crystal & space group & case & functional & remark & result & expt. \\
\hline
NaHgPbSb & F$\bar{4}$3m, no. 216 & - & PBEsol & - & E$_{form}$ -0.2 eV atom⁻¹ & - \\
RbCaVI4Cl2 & C2 & - & PBEsol & - & E$_{form}$ -1.4 eV atom⁻¹ & - \\
CrSbSe$_3$ & Pnma, no. 62 & - & rev-vdW-DF2 & - & maximum site-projected spin moment 2.952 μB & - \\
LaFI$_2$ & - & Y at the La position ($\mathrm{Y_{La}}$) in a sheet, 1 of 9 replaced & optB88-vdW & - & electron affinity χ 3.9 eV & - \\
Sr$_4$O$_3$ & P$\bar{4}$3m, no. 215 & - & N12 & - & G$_{VRH}$ 14.15 GPa; Hill-averaged Young's modulus 38.37 GPa; elastic stiffness c11 53.08 GPa; elastic stiffness c12 39.77 GPa; elastic stiffness c44 23.34 GPa; Poisson's ratio (Voigt–Reuss–Hill average) 0.355 & - \\
Cr$_2$Rh$_2$C(10$\bar{1}$1) surface & R$\bar{3}$m, no. 166 & thickness t = 9.3 Å & PBEsol & - & WF 4.7 eV & - \\
Zr4GeSi & P4/mcc & (101) surface, 4.1 Å film & HISS & doubtful: it includes the strain energy of another functional's geometry & surface energy γ 2.2 J/m2 & - \\
Gd2CoAl4Ge2 & I4/mmm & (001) surface, 9.7 Å film & MACE-MPA-0 (machine-learned potential) & - & surface energy γ 0.6 J/m2 & - \\
AuAg$_3$(010) surface & C2/m, no. 12 & thickness t = 7.2 Å & HSE06 & - & calculated bandgap energy 0.0 eV & - \\
U$_2$W(100) surface & I4/mmm, no. 139 & thickness t = 5.1 Å & HSE06 & - & WF 3.2 eV & - \\
MgPd$_6$Zn$_5$ & Cmmm, no. 65 & neutral Zn-site vacancy ($\mathrm{V_{Zn}}$) (site 3 of 3), 36-atom cell, μ$_i$ = μ$_i$(pure element) & r²SCAN & - & energy of formation 1.5 eV & - \\
AgScO$_2$ & C2/m, no. 12 & - & LDA & - & V/N 13 Å3/atom & - \\
In$_3$Al$_2$P$_4$As(100) surface & Imm2, no. 44 & thickness t = 8.1 Å & PBEsol & - & surface energy γ 0.8 J/m2 & - \\
HfTi$_2$SiC$_4$ & P3m1, no. 156 & In at the Ti position ($\mathrm{In_{Ti}}$) (site 1 of 2), 1 of 8 replaced & HSE06 & - & calculated maximum bandgap in the neighbourhood of the Fermi energy 1.505 eV; calculated gap between the highest occupied and lowest unoccupied levels 0.000 eV; net spin magnetic moment per cell 1 μB; maximum site-projected spin moment 0.136 μB & - \\
VRhSb(110) surface & F$\bar{4}$3m, no. 216 & thickness t = 10.6 Å & PBEsol & - & average nearest-neighbor distance ⟨d$_{NN}$⟩ 2.496 Å; distance between the top and bottom atomic planes of the slab 8.939 Å; minimum nearest-neighbour distance 2.289 Å & - \\
Ga$_2$Se$_3$ & C2/m, no. 12 & neutral Se-site vacancy ($\mathrm{V_{Se}}$) (site 3 of 3), Ga-rich environment, 30 atoms per supercell & rVV10 & - & energy of formation 0.2 eV & - \\
SrMgRh$_2$Ge$_2$ & P4mm, no. 99 & neutral Rh-site vacancy ($\mathrm{V_{Rh}}$), 24-atom cell, μ$_i$ = μ$_i$(pure element) & r²SCAN & - & energy of formation 1.9 eV & - \\
BaPtGa(100) surface & P4/nmm, no. 129 & thickness t = 9.3 Å & HSE12s & doubtful: it includes the strain energy of another functional's geometry & surface energy γ 0.6 J/m2 & - \\
PdAgF$_4$ & C2/c, no. 15 & S at the F position ($\mathrm{S_{F}}$) (2-fold site), 1 of 16 replaced & LDA & - & density of states within about 0.4 eV of the Fermi energy 0.416 states/eV per atom & - \\
Ti3PtO & I4/mcm & - & r2SCAN+rVV10 & - & E$_{form}$ -1.7 eV atom⁻¹ & - \\
BaMgAgGa(11$\bar{2}$0) surface & R3m, no. 160 & thickness t = 4.7 Å & LDA & doubtful: it includes the strain energy of another functional's geometry & surface energy γ 0.8 J/m2 & - \\
MgAl2O4 spinel & Fd-3m & - & SevenNet-l3i5 (machine-learned potential) & - & E$_{form}$ -3.0 eV atom⁻¹ & formation enthalpy -2300.3 kJ/mol (spinel, 298 K) \\
PdCu$_2$Se$_4$ & Imma, no. 74 & neutral Se-site vacancy ($\mathrm{V_{Se}}$) (next to 3 Cu and 1 Pd), 28 atoms/cell & r²SCAN & - & density of states within about 0.4 eV of the Fermi energy 0.588 states/eV per atom & - \\
Mn$_5$FeCo$_6$(010) surface & Cmmm, no. 65 & thickness t = 6.0 Å & PBEsol & - & density of states within about 0.2 eV of the Fermi energy 1.227 states/eV per atom; spin polarization around the Fermi energy 27.64 %; maximum site-projected spin moment 3.227 μB & - \\